Calculated properties

| compound | system | method | remark | shift of the metal/oxide barrier for electrons (positive toward higher effective work function) [eV] |
|---|---|---|---|---|
| Ti_Hf in the TiN(111)/m-HfO2(001)/TiN(111) stack | distance 2.8 Å to the electrode's outermost atomic plane, interface 1, bonds to 6 O, 6.3×10¹³ cm⁻² | DFT-r2SCAN | one site in one model; only its sign was checked against measurements | 0.13 |